{"compound": "C1 Ge1 Li4 O6", "space_group": "C2, #5", "method": "PBEsol", "reciprocal of the direction-averaged inverse hole effective mass [m_0]": 2.232}
{"compound": "C2 Mo1 Si1", "space_group": "P63mc, #186", "system": "(10-10) biaxial strain, ε = -1%", "method": "PET-OMat-S (machine-learned potential)", "strain energy per atom [meV atom⁻¹]": 2.632, "mean in-plane stress σ∥ (positive = tensile) [GPa]": -3.453}
{"compound": "K1 La1 O6 Ti2", "space_group": "Amm2, #38", "method": "MACE-MPA-0 (machine-learned potential)", "remark": "without LO-TO splitting", "highest Γ-point phonon frequency [cm⁻¹]": 740}
{"compound": "Ge3 N8 Zr3", "space_group": "Imm2, #44", "system": "+1% uniaxial deformation along [001]", "method": "PBEsol", "calculated band gap [eV]": 0.64}
{"compound": "In2Ga2Se3Te", "space_group": "P3m1", "method": "PET-OMat-S+D3(BJ) (machine-learned potential)", "arithmetic mean of the Voigt and Reuss shear moduli [GPa]": 13.86, "Hill-averaged Young's modulus [GPa]": 35.70, "C11 [GPa]": 64.03, "C12 [GPa]": 22.21, "C13 [GPa]": 12.69, "C33 [GPa]": 39.58}
{"compound": "zinc-blende BN", "system": "external pressure of 3 GPa", "method": "r2SCAN", "electron effective mass m* [m_0]": 0.38}
{"compound": "In2Ga3Sb5", "space_group": "Imm2", "system": "-1.2% uniaxial strain along [100]", "method": "optB88-vdW", "cell volume per atom [Å³/atom]": 32.8}
{"compound": "Hf1 O8 Ti3", "space_group": "Cmmm, #65", "method": "LDA", "calculated Eg^dir [eV]": 2.052}
{"compound": "Ca2 F2 O1", "space_group": "Cmmm, #65", "system": "external pressure of 4.5 GPa", "method": "HSEsol", "calculated Eg^dir [eV]": 4.975}
{"compound": "Ba1 O6 Sr1 Ti1 Zr1", "space_group": "Pmmm, #47", "method": "PBE", "maximum first-shell Sr–neighbour separation r_max [Å]": 2.887}
{"compound": "Ge1 Hf5 N8", "space_group": "Pm, #6", "method": "SCAN", "remark": "doubtful", "electron effective mass m* [m_0]": 0.44}
{"compound": "Al3 O7 Ta1", "space_group": "Cmmm, #65", "method": "MACE-MPA-0+D3(BJ) (machine-learned potential)", "lowest optical-branch frequency at the BZ center (negative for an imaginary mode) [cm⁻¹]": -330.8}